r2SCAN ΔSCF predicts that a Ta atom (bonded to 5 N at 2.21 to 2.26 Å and 1 Ta at 2.87 Å; 3.0 Å from the defect's centre; 2.1 Å into the electrode from the electrode's outer plane) at O on N's site (0.9 Å outside the electrode's outer plane) in a stack of amorphous HfO2 film with TaN(001) top and bottom electrodes and 4.8 × 10¹⁴ cm⁻² of extra oxygen (remark: atoms' shifts narrowly missed their lab check; one small model of the interface; the stack has a lower, rebuilt form) has a core-level Ta 4f binding-energy shift (relative to the same atom without the defect) of -0.24 eV.